With r²SCAN with HSE06 band edges, we obtain for the LaTe/4H-SiC(0001) metal-semiconductor junction (remark: this method failed its lab check) an n-SBH of 1.34 eV and a p-SBH of 1.80 eV.

Calculations on the Zn(0001)–La2SiO5(−101) interface with r²SCAN+rVV10 with HSE06 band edges yield an n-SBH of 2.47 eV.

With r²SCAN with HSE06 band edges, we obtain for α-FeSi2 on 3C-SiC(110) (remark: this method failed its lab check) an n-SBH of 0.44 eV and a p-SBH of 1.79 eV.

With r²SCAN with hybrid band edges, we obtain for a film of a-AlLuO3 on GaSb (remark: a learned potential made the glass; this method failed its lab check) a conduction band offset (CBO, AlLuO3 relative to GaSb) of 2.304 eV and a valence band offset (VBO, barrier for holes) of 3.576 eV.

Calculations on Au3Cu on Si(111) with r²SCAN with HSE06 band edges (remark: this method failed its lab check) yield an n-SBH of 0.71 eV and a p-SBH of 0.41 eV.

Calculations on the Fe2B/4H-SiC(000-1) metal-semiconductor junction with r²SCAN with HSE06 band edges (remark: this method failed its lab check) yield an n-SBH of 1.23 eV and a p-SBH of 1.91 eV.

With r²SCAN+rVV10 with HSE06 band edges, we obtain for I4/mmm TiGa3(101) on P41212 SiO2(100) (remark: this method failed a lab check: a barrier's change between two metals on one substrate) an n-SBH of 3.06 eV and a p-SBH of 4.49 eV.

Calculations on the Ru2Si/GaN(10-10) metal-semiconductor junction with r²SCAN with HSE06 band edges (remark: this method failed its lab check) yield an n-SBH of 1.12 eV and a p-SBH of 2.03 eV.

With r²SCAN+rVV10 with HSE06 band edges, we obtain for Pd(001) on GaN(10−10) (wurtzite structure) an n-SBH of 1.76 eV. Experimentally, Pd on GaN has a Schottky barrier for electrons of 0.91 eV (chemically cleaned, air-exposed surface, I-V).

With r²SCAN+rVV10 with HSE06 band edges, we obtain for Ti2InN(0001) on top of Cu3PSe4(110) (remark: this method failed a lab check: a barrier's change between two metals on one substrate) an n-SBH of 0.80 eV and a p-SBH of 0.27 eV.

Calculations on the Mg2Au/InP(100) metal-semiconductor junction with r²SCAN with HSE06 band edges (remark: this method failed its lab check) yield an n-SBH of 0.24 eV and a p-SBH of 1.10 eV.

With r²SCAN+rVV10 with HSE06 band edges, we obtain for monolayer PtSe2 on ZrN(100) (remark: this method failed a lab check: a barrier's change between two contacts, against spectra) an n-SBH of 0.635 eV and a p-SBH of 1.106 eV.

Calculations on the RhSi/InP(110) metal-semiconductor junction with r²SCAN with HSE06 band edges (remark: this method failed a lab check: a barrier's change between two contacts on one III–V crystal; this method failed a lab check: a barrier's change between two nitrides or other such compounds on Si or Ge) yield an n-SBH of 0.39 eV and a p-SBH of 0.95 eV.

With r²SCAN+rVV10 with HSE06 band edges, we obtain for the Pb(111)–tetragonal zirconia-structured ZrO2(101) interface an n-SBH of 1.30 eV.

Calculations on the Ir(001)–PbO(001) interface with r²SCAN+rVV10 with HSE06 band edges yield an n-SBH of 0.84 eV.

With r²SCAN+rVV10 with HSE06 band edges, we obtain for Hf2Ge(112) on top of TiS3(10-1) (remark: this method failed a lab check: a barrier's change between two metals on one substrate) an n-SBH of 0.20 eV and a p-SBH of 0.88 eV.

Calculations on LaB6(111) on top of Si(111) with r²SCAN+rVV10 with HSE06 band edges (remark: this method failed a lab check: a barrier's change between two metals on one substrate) yield an n-SBH of 0.50 eV and a p-SBH of 0.62 eV.

With r²SCAN+rVV10 with HSE06 band edges, we obtain for the Ir(001)–NaTaO3(001) interface an n-SBH of 0.95 eV.

With r²SCAN with HSE06 band edges, we obtain for the Ni2In/Ga2AsSb(001) metal-semiconductor junction (remark: this method failed its lab check) an n-SBH of 0.22 eV and a p-SBH of 0.19 eV.

With r²SCAN+rVV10 with HSE06 band edges, we obtain for Pd4Se(100) on top of cubic ZnS(110) (remark: this method failed a lab check: a barrier's change between two metals on one substrate) an n-SBH of 1.69 eV and a p-SBH of 1.71 eV.

Calculations on the AuCu/BP(110) metal-semiconductor junction with r²SCAN with HSE06 band edges (remark: this method failed its lab check) yield an n-SBH of 1.23 eV and a p-SBH of 0.72 eV.

Calculations on TiSe2(0001) on top of trigonal La2O3(0001) with r²SCAN+rVV10 with HSE06 band edges (remark: this method failed a lab check: a barrier's change between two metals on one substrate) yield an n-SBH of 4.05 eV and a p-SBH of 1.22 eV.

With r²SCAN with HSE06 band edges, we obtain for the Pd3P/4H-SiC(0001) metal-semiconductor junction (remark: this method failed its lab check) an n-SBH of 1.47 eV and a p-SBH of 1.67 eV.

Calculations on Pnma NiSi(001) on F-43m ZnSe(110) with r²SCAN+rVV10 with HSE06 band edges (remark: this method failed a lab check: a barrier's change between two metals on one substrate) yield an n-SBH of 1.14 eV and a p-SBH of 1.20 eV.